Computed values

crystal & symmetry & case & theory & isomer shift against CaSnO3 or SnO2 (Sn) [mm/s] & quadrupole splitting (Sn) [mm/s] & field gradient Vzz (Sn) [×10²¹ V/m²] & field gradient's asymmetry (Sn) \\
\hline
Ta$_{14}$WSn & Cmmm & Mössbauer signal from 119Sn nuclei & r²SCAN & 1.32 & -0.43 & 4.56 & 0.96 \\
Li$_{3}$Cu$_{4}$SnO$_{8}$ & C2/m & Mössbauer signal from 119Sn nuclei & r²SCAN & 0.26 & 0.52 & -6.15 & 0.35 \\